the reaction COOH* → CO* + OH* on Mo(321); RPBE//rev-vdW-DF2; ETS − EIS, with the adsorbed reactant as initial state: 0.75 eV
SiH₂* → SiH* + H* on Ru(0001); RPBE//rev-vdW-DF2; ETS − EIS, with the adsorbed reactant as initial state: 0.03 eV